Computed values

S substituting for Al at the Σ5 (310)[001] symmetric tilt grain boundary in CsCl-type NiAl (most stable site, one solute atom per 0.78 nm²) was studied in r2SCAN, where its nearest Ni neighbor distance of the S solute equals 2.24 Å, its nearest Al neighbor distance of the S solute equals 2.45 Å and its Voronoi volume of the S solute equals 12.8 Å³.